DFT results

| compound | case | method | remark | adsorption energy (negative if bound) [eV] |
|---|---|---|---|---|
| dicobalt hexacarbonyl tert-butylacetylene adsorbed on bare GaN(10-10) | adsorbed without dissociation, 0.55/nm² | HSE06-D3//r²SCAN+rVV10 | not checked against measurements; at best metastable, as a reacted form is lower in r2SCAN+rVV10 | -4.32 |
| H2 adsorbed on Al-terminated Al3Ta(110) precovered with 15.8 Ta per nm² | slab area 1.4 × 10⁻¹⁴ cm² per cell | rev-vdW-DF2 | this method missed its lab check on clean surfaces; an adsorbed state may be short-lived; it may split as it lands | -0.39 |